{"formula": "monoclinic tantalum selenide TaSe3", "sg": "P21/m, No. 11", "xc": "r²SCAN+D4", "shear modulus [GPa]": 26, "Young modulus [GPa]": 64}
{"formula": "triclinic B7BeF32GdMg3", "sg": "P1, No. 1", "xc": "r²SCAN+rVV10", "shear modulus [GPa]": 26, "Young modulus [GPa]": 63}
{"formula": "LiCu3ZnSi2S7", "sg": "Cc", "xc": "r²SCAN", "shear modulus [GPa]": 33, "Young modulus [GPa]": 85}
{"formula": "Fe2Pt4Si", "sg": "P4/mmm", "xc": "r²SCAN", "shear modulus [GPa]": 91, "Young modulus [GPa]": 239}
{"formula": "ScNi3Cu2", "sg": "Cmmm", "xc": "r²SCAN", "shear modulus [GPa]": 73, "Young modulus [GPa]": 191}
{"formula": "rhombohedral calcium plutonium oxide CaPuO4", "sg": "R-3m, No. 166", "xc": "PBEsol", "shear modulus [GPa]": 49, "Young modulus [GPa]": 132}
{"formula": "orthorhombic potassium lutetium copper sulfide KLu2CuS4", "sg": "Cmcm, No. 63", "xc": "r²SCAN", "shear modulus [GPa]": 38, "Young modulus [GPa]": 94}
{"formula": "Be2FeAl3O8", "sg": "P21/m", "xc": "r²SCAN+U", "shear modulus [GPa]": 143, "Young modulus [GPa]": 355}